DFT results

Crystal & Space group & System & Method & Δμ$_{tot}$ of the cell upon incorporation of a single Se atom [Bohr magnetons] \\
\hline
Hf2MoC3 & P-3m1 & interstitial Se & r2SCAN & 0.00 \\
orthorhombic MgZr$_{2}$N$_{3}$ & Pnma, orthorhombic & interstitial Se atom & r2SCAN & 0.00 \\
tetragonal TaNb$_{4}$C$_{4}$ & I4/m, tetragonal & interstitial Se atom & r2SCAN & 0.00 \\
rhombohedral ordered Hf$_{0.5}$Zr$_{0.5}$N & R$\bar{3}$m, rhombohedral & interstitial Se atom & r2SCAN & 0.00 \\
B1 indium(III) arsenide & - & interstitial Se atom & r2SCAN & 0.00 \\
hexagonal ordered Hf$_{0.75}$Zr$_{0.25}$N & P6$_{3}$/mmc, hexagonal & interstitial Se atom & r2SCAN & 0.00 \\